DFT results

rhombohedral InCrO3 (R-3); PBEsol; net spin moment 0.60 μ_B/atom
rhombohedral YFeGe2 (R-3m); r²SCAN (remark: not the ground state); net spin moment 0.50 μ_B/atom
(1 0 0)-oriented tetragonal UAsS surface (I4/mmm), film thickness 7.6 Å; PBEsol; net spin moment 0.61 μ_B/atom
Fe10CoPd (C2/m); LDA; net spin moment 2.27 μ_B/atom
(1 1 0)-oriented CsCl-type SmTl surface, film thickness 5.5 Å; PBEsol; net spin moment 3.05 μ_B/atom
tetragonal HoTiGe (P4/nmm); HSE12; net spin moment 1.77 μ_B/atom
tetragonal Hf3TiCr2Ir2 (I4mm); PBEsol; net spin moment 0.17 μ_B/atom
(11-20)-oriented rhombohedral PtPdNi2 surface (R-3m), film thickness 4.0 Å; PBEsol; net spin moment 0.60 μ_B/atom
(1 1 0)-oriented tetragonal Cr4Rh4Ni5 surface (I4/m), film thickness 13.0 Å; r2SCAN+rVV10; net spin moment 0.91 μ_B/atom
Ta5Nb2Ni6, slab model of the (10-11) surface, ~8 Å thick, indexed on the ordered crystal's axes, outermost Nb replaced by Ti; PBEsol; net spin moment 0.04 μ_B/atom
VTe5 (Cmcm), sheet, 1 layer; rVV10; net spin moment 0.16 μ_B/atom
MnNi2 (I41/amd), (001) surface, 10.8 Å film; r²SCAN; net spin moment 1.69 μ_B/atom
(1 1 0)-oriented tetragonal Fe4CoPt2Ni surface (P4mm), film thickness 3.8 Å; HSE06; net spin moment 2.10 μ_B/atom
TaRu, slab model of the (010) surface, t ≈ 10 Å, outermost Ru atoms replaced with Co; HSE06; net spin moment 0.38 μ_B/atom
(11-20)-oriented rhombohedral Co2PdNi4 surface (R-3m), film thickness 6.3 Å; PBEsol; net spin moment 0.98 μ_B/atom
μ-W6Fe7; PBEsol+SOC (remark: doubtful); net spin moment 0.30 μ_B/atom
(0 0 1)-oriented orthorhombic YMoO3 surface (Pnma), film thickness 10.4 Å; LDA (remark: not the ground state); net spin moment 0.29 μ_B/atom
Mg3Hf2TiN6, slab model of the (100) surface, ~13 Å thick, indexed on the ordered crystal's axes, outermost Mg replaced by Mn; r²SCAN; net spin moment 0.37 μ_B/atom
Fe, slab model of the (0001) surface, t ≈ 8 Å, outermost Fe atoms replaced with Ni; LDA+SOC; net spin moment 1.40 μ_B/atom
(0 1 0)-oriented orthorhombic MnFe3Co2 surface (Cmmm), film thickness 17.9 Å; r²SCAN; net spin moment 2.50 μ_B/atom
(1 0 0)-oriented monoclinic Pd3Ni7 surface (C2/m), film thickness 12.7 Å; HSE06; net spin moment 0.75 μ_B/atom
PtCu2, slab model of the (001) surface, t ≈ 11 Å, outermost Cu atoms replaced with Fe; MS1; net spin moment 0.64 μ_B/atom
(0 1 0)-oriented monoclinic Ca2MnBiO6 surface (C2/m), film thickness 8.3 Å; r²SCAN (remark: not the ground state); net spin moment 0.27 μ_B/atom
(11-20)-oriented rhombohedral CoPd2Ni surface (R3m), film thickness 4.0 Å; LDA; net spin moment 0.85 μ_B/atom